Within HSE06 on r2SCAN geometries, an H atom (neighbours Ga at 1.74 Å (which has 4 O), Zn at 1.74 Å (3 O); nearest O at 2.52 and 2.54 Å) at an O vacancy holding one H (charge 0; as H on metal; the missing O was bonded to 2 Ga and 2 Zn; nearest metals Zn at 1.8 Å, Ga at 1.9 Å, Ga at 2.0 Å, Zn at 2.2 Å and Ga at 3.3 Å) in amorphous Ga-Zn oxide (Ga:Zn = 5:1) (remark: not checked against measurements; a learned potential made the glass; it may ionize in a larger cell; this form is never the stable one in HSE06) is found to have a Fermi contact term of the ¹H hyperfine interaction of 100 MHz, a principal value of A(¹H) with the smallest magnitude of 93.0 MHz, a principal value of A(¹H) with the second-largest magnitude of 97.0 MHz and a ¹H hyperfine interaction along the principal axis of strongest coupling of 111 MHz.